## gas-phase dissociative ionization e⁻ + FeCpCl(CO)2 → FeCl(CO)2 + Cp⁺ + 2 e⁻
ωB97M-V//ωB97X-D3(BJ) results
remark: not checked against measurements; a ground state's spin is unsure
thermochemical threshold energy at 0 K: 10.94 eV

## bare C54-TiSi2(001), surface Ti atom (bonded to 8 Si, and to 2 F and W of the adsorbate; 0.2 Å above the adsorbate-free surface's top heavy atom) beside intact adsorbed WF6, coverage 0.64 per nm²
r2SCAN+rVV10 results
remark: the thin slab distorts; the surface is metastable, as it has a lower form; at best metastable, as a reacted form is lower
shortest bond length Ti-Si: 2.64 Å
longest bond length Ti-Si: 2.96 Å
shortest bond length Ti-F (to the adsorbate): 2.05 Å
longest bond length Ti-F (to the adsorbate): 2.09 Å
bond length Ti-W (to the adsorbate): 2.75 Å

## bare wurtzite ZnO(10-10), N atom (in C2H6N; bonded to 2 C, and to 2 Zn of the surface) of the adsorbed product of the step SiMe3(NMe2) → SiMe3* + NMe2*, coverage 0.75 per nm²
HSE06 ΔSCF on r2SCAN+rVV10 geometries results
remark: not checked against measurements; the product may have lower forms
core-level N 1s binding-energy shift (relative to N bonded to 2 C and Si in gaseous SiMe3(NMe2)): -0.68 eV

## [Sb(C<sub>3</sub>H<sub>2</sub>O<sub>4</sub>)(OH)(H<sub>2</sub>O)<sub>2</sub>] in aqueous solution, square pyramidal, singlet, ligand bound by 2 carboxyl O; ligand, in any protonation state: malonate
ωB97M-V/SMD//B3LYP-D4 with 12 explicit outer waters results
total intrinsic atomic orbital charge on the outer waters: 0.01 e

## amorphous Al<sub>2</sub>O<sub>3</sub> with 7.2×10¹⁴ OH/cm², inhibitor layer of octylphosphonic acid (bound by OctPO3H2 → OctPO3H2*), 1.11 nm² cell, 0.9 molecules per nm²
transition-state theory on optB88-vdW//r2SCAN+rVV10 results
remark: r2SCAN+rVV10 missed its lab check on layers' densities and losses; one patch of a glass that a learned potential made; some protons have moved; the slab has a lower form
log10 of the rate constant of molecular desorption in s⁻¹ (150 °C): -10.2
log10 of the rate constant of molecular desorption in s⁻¹ (250 °C): -3.9
log10 of the rate constant of molecular desorption in s⁻¹ (350 °C): 0.4
log10 of the rate constant of molecular desorption in s⁻¹ (450 °C): 3.4

## gas-phase electron-impact dissociative ionization PdBr + e⁻ → Br⁺ + Pd + 2e⁻
CCSD(T)//ωB97X-D3(BJ) results
remark: not checked against measurements; includes a large, rough spin-orbit shift
thermochemical threshold energy at 0 K: 14.09 eV

## zinc-blende aluminum phosphide (No. 216), substitutional F on the P site
r2SCAN with HSE06 band edges results
remark: a charge may not be stable
zero phonon line (hole capture at charge +1): 1.19 eV
relaxation energy (hole capture at charge +1): 0.58 eV
mean phonon energy (hole capture at charge +1): 32 meV
lower bound on the Huang Rhys factor (hole capture at charge +1): 18.0
classical barrier to nonradiative capture (hole capture at charge +1): 0.16 eV
emission width at 300 K (hole capture at charge +1): 0.43 eV

## dissociation of an adsorbed C6 chain into CCCCC* and C* on the Ir(211) surface, chain-C6: a chain of bare carbon atoms
rev-vdW-DF2 results
remark: a much lower path may exist
C-C distance in the transition state (breaking bond): 1.77 Å
magnitude of the transition state's imaginary frequency (rigid slab): 323 cm-1
net Bader charge on the adsorbate in the transition state: -1.19 e
zero-point correction to the forward barrier: -0.05 eV

## 4H-silicon carbide, substitutional As on the Si site complexed with an interstitial O atom, 4H polytype, charge 0, spin 1/2, on the quasi-cubic site of Si, about C1 symmetry, nucleus: Si with 4 C at 1.88 to 1.89 Å, 2.73 Å from the atom with the most spin
DD-PBE0 on HSE06 geometries results
remark: this charge is never the stable one; probably depends on the cell's size; rough, as it's sensitive to the k-mesh; the isotropic part lacks core polarization
isotropic ²⁹Si hyperfine coupling a: -27.0 MHz
axial ²⁹Si hyperfine coupling b (A∥ = a + 2b): -1.80 MHz

## gas-phase electron-impact dissociative ionization HfCl<sub>2</sub>Br<sub>2</sub> + e⁻ → Cl⁺ + HfClBr<sub>2</sub> + 2e⁻
PBE0-D3(BJ)//ωB97X-D3(BJ) results
remark: not checked against measurements
thermochemical threshold energy at 0 K: 18.15 eV

## vacancy-compensated Mg-doped wurtzite Al<sub>0.75</sub>Sc<sub>0.25</sub>N (Mg on 12.5% of cation sites, vacancies on 4.17% of N sites), stress-free, one quasi-random Al30Sc12Mg6N46 cell, single domain
PBEsol results
remark: not checked against measurements
elastic constant C11: 253 GPa
elastic constant C12: 131 GPa
elastic constant C13: 112 GPa
elastic constant C33: 161 GPa
elastic constant C44: 83 GPa

## interstitial H in amorphous Ga-Zn oxide (Ga:Zn = 2:1), charge 0, with H bonded to Zn at 1.74 Å, Zn at 1.79 Å, Zn at 2.07 Å, and 2.46 Å from the nearest O
r2SCAN results
remark: a learned potential made the glass
Bader charge of H: -0.32 e

## surface reaction Ti(NH)Br<sub>4</sub>(ads) → Ti(HBr)NBr<sub>3</sub>(ads) on TiN(100) with N/Ti termination
r2SCAN+rVV10//rev-vdW-DF2 results
remark: this method puts whole depositions too far uphill
reaction energy (each species adsorbed separately): 1.50 eV

## supported W_3 cluster on bare β-phase Si<sub>3</sub>N<sub>4</sub>(0001), lowest flat-lying form
r2SCAN+rVV10 results
remark: the surface is metastable, as it has a lower form
shortest W-W distance within the cluster: 2.46 Å
shortest distance to a surface N atom: 1.95 Å
net Bader charge on the cluster: 1.83 e
net Hirshfeld spin moment on the cluster: 1.6 μB
adhesion energy against the free cluster frozen in this shape (positive if bound): 13.31 eV

## cubic scandium trialuminide (No. 221), substitutional Cr on the Al sublattice at an anti-phase boundary on (111), with a shift of 1/2[1-10]
r2SCAN results
Bader charge of Cr (on the site nearest the fault plane): -0.20 e
distance from Cr to its nearest atom (on the site nearest the fault plane): 2.788 Å
Bader charge of Cr (far from the fault): -0.16 e
distance from Cr to its nearest atom (far from the fault): 2.842 Å
relaxation volume (far from the fault): 2.1 Å³

## monoclinic ordered Hf<sub>0.5</sub>Zr<sub>0.5</sub>O<sub>2</sub> (No. 7), oxygen divacancy, an ordered alloy, in its lowest form at each charge
r2SCAN results
remark: the pair may not be bound; not checked against measurements
lowest principal value of the elastic dipole (positive if it expands the crystal) (charge +4, Fermi level at the valence band top): -5.6 eV
middle principal value of the elastic dipole (positive if it expands the crystal) (charge +4, Fermi level at the valence band top): -0.9 eV
highest principal value of the elastic dipole (positive if it expands the crystal) (charge +4, Fermi level at the valence band top): 6.0 eV